O at the (21-31) twin boundary in hcp Ru, one solute atom per 0.93 nm²
functional: DFT-r2SCAN
remark: not checked against measurements; the host has moments that may be an artifact
free surface segregation energy E_seg (bulk Ru interstitial reference, most stable site on either fracture surface, exothermic negative): -4.42 eV

N at the coincidence interface of Ru(0001) with Ti-terminated TiN(111), one solute atom per 1.01 nm², matched at 16:13 surface cells, rotated by 13.9°, TiN strained by 0.3% and 0.3%
functional: DFT-r2SCAN
remark: not checked against measurements; an idealized interface, with no sites tried inside the TiN; the conductor would break within itself first
interstitial-solute segregation energy to the TiN fracture surface from bulk ruthenium (negative for favorable segregation): -4.52 eV